DFT-HSE06 gives orthorhombic Cs1 K1 Se2 [Pmc2_1, No. 26] a calculated electronic band gap of 2.24 eV. DFT-r2SCAN gives orthorhombic Be1 Ga2 N4 Si1 [Pna2_1, No. 33] a theoretical density of 4.95 g cm⁻³, a formation energy ΔE_cp relative to the most competing phases of 29 meV per atom and a cohesive energy of 5.16 eV/atom.